Computed values

According to r²SCAN (VASP, four layers), O adsorbed on monolayer Al on Re(0001) has a O adsorption energy at 1/4 ML of -4.73 eV, a O adsorption energy from 1/4 to 1/2 ML of -4.44 eV, a O adsorption energy from 1/2 to 1 ML of -4.97 eV and a change in work function at 1/4 ML of 0.41 eV.
At the DFT (r2SCAN) level, Sb for Si in plane 4 (site 1, with 1 Ge and 3 Si as neighbours) at a contact of amorphous Ti0.33(Si,Ge)0.67 on Si0.5Ge0.5, sample 4 shows a volume added by the dopant of 8.32 Å³, an energy left once the dopant is taken out of 0.00082 eV and a volume change left once the dopant is taken out, in size of 0.20 Å³.
At the the mean of r²SCAN and BEEF-vdW level, oxygen adsorbed on Rh(111) strained by +3% shows a O adsorption energy at 1/4 ML of -2.06 eV, a O adsorption energy from 1/4 to 1/2 ML of -1.66 eV, a O adsorption energy from 1/2 to 1 ML of -1.13 eV, a change in work function at 1/4 ML of 0.41 eV, a upright O vibration at 1/4 ML of 409 cm⁻¹ and an energy of swapping the top two layers under oxygen of 0.00 eV/atom.
According to a tunnelling model on r²SCAN (VASP, relaxed), Ga_Ge at the a-Ti0.50(Si,Ge)0.50/Si0.5Ge0.5 contact (plane 5, site 5, 3 Ge + 1 Si neighbours, wide sample 3) has a log10 of the contact resistivity in Ω cm² of -9.26.
According to r²SCAN (our DFT code, relaxing), the Σ7(123) grain boundary of W with one C atom added in cavity no. 1 has a segregation energy per defect of -2.13 eV, an excess volume of 0.430 Å and a specific resistance of 1.940 fΩ m².
According to PET-MAD (a learned potential), O/Cu/Cu/V(110) has a O adsorption energy at 1/4 ML of -3.19 eV, a O adsorption energy from 1/4 to 1/2 ML of -1.86 eV, a O adsorption energy from 1/2 to 1 ML of -0.124 eV and a upright O vibration at 1/4 ML of 258 cm⁻¹.
According to PET-MAD (a learned potential), O hopping along Si⁴⁺-SiH2(for O)-Si⁴⁺ in amorphous SiO2, model C (across 20: Si-O-Si 131°) has a formation energy relative to the atom in crystalline Si of -4.18 eV and an energy change in the hop of 1.93 eV.
According to hybrid DFT (HSE06), boron migrating through the Si⁰-Si³⁺-O linkage (entry 1, Si-Si distance 2.34 Å, Si-O-Si bond angle 115°) in model E of the SiO2/Si(110) interface with total charge +1 and -3.0% applied strain has an energy change in the hop of -0.543 eV and a migration barrier of 1.24 eV.
According to DFT (r2SCAN), the Se_Si defect coordinated to 2 Ge and 2 Si at site 1 in plane 1 of Si0.5Ge0.5/a-Ti0.50(Si,Ge)0.50 junction sample 11 has a volume added by the dopant of 4.70 Å³, an energy left once the dopant is taken out of 0.00084 eV and a volume change left once the dopant is taken out, in size of 0.31 Å³.
At the PET-MAD (a learned potential) level, O hopping along Si⁰-Si²⁺-CH2(for O) at a Si(110)/SiO2 interface, model H (entry 20: Si-Si 2.40 Å, Si-O-Si 129°) at +3.0% strain shows an energy change in the hop of 2.62 eV and a migration barrier of 4.18 eV.
According to a tunnelling model on HSE06+SOC, the a-Ti0.50Si0.50/Si contact with Si-site Se in the film (wide sample #1, site #1, neighbors 4 × Ti, 3 × Si) has a log10 of the contact resistivity in Ω cm² of -9.30.
At the r²SCAN (CP2K, on a learned potential's structure) level, the Si jump around site 18 (Si-O-Si bond angles of 144° and 154°) along O-Si⁴⁺-O in Si(001)/SiO2 interface model A shows a formation energy relative to the atom in crystalline Si of 2.84 eV and a migration barrier of 1.77 eV.
According to LDA (SIESTA, unrelaxed, basis: double-ζ polarised), a Σ5(210) grain boundary in Cu with Si in hole 1, in a 2-fold cell has a specific resistance of 0.3132 fΩ m².
According to r²SCAN (VASP, relaxed, spin orbit: False), the Si/amorphous Ti0.50Si0.50 interface (sample 9) with Sb in place of Si at site 2 of layer 2 (neighboring atoms: 2 Ti and 4 Si) has a segregation energy from the bulk of -0.3 eV, a shift of the electron barrier of -0.0211 eV and a volume added by the dopant of 11.6 Å³.
At the r²SCAN (VASP) level, oxygen on Th(111) shows a O adsorption energy at 1/4 ML of -5.62 eV, a O adsorption energy from 1/4 to 1/2 ML of -5.63 eV, a O adsorption energy from 1/2 to 1 ML of -5.54 eV and a upright O vibration at 1/4 ML of 346 cm⁻¹.
At the r²SCAN (VASP, relaxed) level, Al for Ge in plane 1 (site 4, with 2 Ni and 2 Ge as neighbours) at a contact of amorphous Ni0.50Ge0.50 on Ge, sample 3 shows a segregation energy from the bulk of -0.341 eV, a shift of the electron barrier of 0.193 eV and a volume added by the dopant of -0.932 Å³.